Simulation summary

Compound, Symmetry, System, Functional, Remark, Result
Cs2RbTaO8, I-42m, +2% biaxial strain in the (001) plane, DFT (LDA), -, volume 17 Å³ per atom
Hf4CN3, I4/mmm, -, PET-OMAD-S (machine-learned potential), -, volume 12 Å³ per atom
InGa3Se3S, P3m1, under an applied pressure of 3 GPa, r²SCAN+D3(BJ), doubtful, mean electron effective mass 0.16 electron masses
PbHg2Zn2O5, C2/m, -, DFT-PBE, -, density 9.781 g/cm³; mean distance to the nearest neighbour 2.152 Å; lattice constant a 10.31 Å; lattice constant b 5.013 Å; lattice constant c 7.407 Å; mean distance from the Pb site to its 6 nearest neighbours 2.548 Å